Computed values

At the BEEF-vdW on rev-vdW-DF2 geometries level, an ordered monolayer of the amine C18H39N (R-NH2 → RNH2*, R = octadecyl) on bare Co(0001) substrate (5.44 molecules per square nanometre, with 2 in the computational cell) (remark: not checked against measurements; uncertain by about 0.2 μB) shows a change in spin moment of the ferromagnetic slab upon adsorption of -0.2 μB per molecule.